1. TiIrGe in P-62c, neutral Ir vacancy (10-fold site), 36-atom cell: DFT-r2SCAN average outward displacement of the defect's nearest neighbors -0.047 Å, largest host-atom relaxation distance 0.139 Å
2. Ca2Pt4Ga3Al in P-4m2, neutral Ca vacancy, 30-atom cell: DFT-r2SCAN average outward displacement of the defect's nearest neighbors -0.015 Å, largest host-atom relaxation distance 0.099 Å
3. Sr2AgCu3P4 in P-4m2, No. 115, neutral Ag-on-P antisite defect (site 1 of 3), 30 atoms per supercell: DFT-r2SCAN average outward displacement of the defect's nearest neighbors 0.198 Å, largest host-atom relaxation distance 0.220 Å
4. PtCuPS2 in Cmc21, No. 36, neutral S monovacancy (next to 2 Cu and 2 Pt), 30 atoms per supercell: DFT-r2SCAN average outward displacement of the defect's nearest neighbors 0.200 Å, largest host-atom relaxation distance 0.473 Å
5. YCo4Ni8 in C2/m, No. 12, neutral Ni monovacancy (10-fold site), 26 atoms per supercell: DFT-PBEsol average outward displacement of the defect's nearest neighbors -0.002 Å, largest host-atom relaxation distance 0.129 Å
6. Y2O2BrI in P4mm, No. 99, neutral I-on-Br antisite defect, 48 atoms per supercell: r2SCAN+D3(BJ) average outward displacement of the defect's nearest neighbors 0.004 Å, largest host-atom relaxation distance 0.046 Å
7. Al8P7As in Amm2, No. 38, neutral P monovacancy (site 2 of 5), 32 atoms per supercell: DFT-r2SCAN average outward displacement of the defect's nearest neighbors -0.154 Å, largest host-atom relaxation distance 0.170 Å
8. Mn6BGe2 in P-62m, No. 189, neutral Mn monovacancy (13-fold site), 27 atoms per supercell: DFT-r2SCAN average outward displacement of the defect's nearest neighbors -0.047 Å, largest host-atom relaxation distance 0.169 Å
9. GaAl4B3N8 in Cm, No. 8, neutral Ga-on-Al antisite defect (site 4 of 4), 32 atoms per supercell: DFT-HSE06 average outward displacement of the defect's nearest neighbors 0.045 Å, largest host-atom relaxation distance 0.052 Å
10. La2Rh3Au in R-3m, neutral Rh vacancy, 24-atom cell: DFT-r2SCAN average outward displacement of the defect's nearest neighbors -0.004 Å, largest host-atom relaxation distance 0.076 Å
11. Ti6NiBi2 in P31m, No. 157, neutral Ti monovacancy (13-fold site), 27 atoms per supercell: DFT-r2SCAN average outward displacement of the defect's nearest neighbors -0.014 Å, largest host-atom relaxation distance 0.111 Å
12. MgFe2 in P63/mmc, No. 194, neutral Mg monovacancy, 36 atoms per supercell: DFT-r2SCAN average outward displacement of the defect's nearest neighbors -0.001 Å, largest host-atom relaxation distance 0.061 Å